First-principles data

Q: What does optB88-vdW//rev-vdW-DF2 give for the reaction RuCp2(g) + 2 HCHO(g) → Ru(s) + 5 C2H2(g) + 2 CO(g) + 2 H2(g) (remark: this method missed its lab check, putting depositions too far uphill)?
A: The electronic reaction energy is 10.91 eV, the reaction free energy with each gas at 1 bar (200 °C) is 5.55 eV, the reaction free energy with each gas at 1 bar (300 °C) is 4.59 eV and the reaction free energy with each gas at 1 bar (400 °C) is 3.63 eV.

Q: What does RPBE//rev-vdW-DF2 give for the reaction Rh(MeCp)(chd)(g) → Rh(s) + cyclo[C(CH2)CHCHCHCH](g) + C6H6(g) + 3/2 H2(g) (chd: 1,3-cyclohexadiene) (remark: this method missed its lab check, putting depositions too far uphill)?
A: The electronic reaction energy is 0.84 eV, the reaction free energy with each gas at 1 bar (200 °C) is -1.21 eV, the reaction free energy with each gas at 1 bar (300 °C) is -1.56 eV and the reaction free energy with each gas at 1 bar (400 °C) is -1.92 eV.

Q: What does RPBE//rev-vdW-DF2 give for the reaction Mo(C6H6)2(g) + 3 NH3(g) → Mo(s) + 9/2 C2H4(g) + 3 HCN(g) (remark: this method missed its lab check, putting depositions too far uphill)?
A: The electronic reaction energy is 4.67 eV, the reaction free energy with each gas at 1 bar (200 °C) is 1.04 eV, the reaction free energy with each gas at 1 bar (300 °C) is 0.37 eV and the reaction free energy with each gas at 1 bar (400 °C) is -0.29 eV.

Task: estimate the rev-vdW-DF2 result for the reaction IrH(PF3)4(g) + 1/2 N2H4(g) → Ir(s) + 4 PF3(g) + NH3(g) (remark: this method missed its lab check, putting depositions too far uphill).
Answer: electronic reaction energy 1.05 eV, reaction free energy with each gas at 1 bar (200 °C) -1.82 eV, reaction free energy with each gas at 1 bar (300 °C) -2.37 eV and reaction free energy with each gas at 1 bar (400 °C) -2.91 eV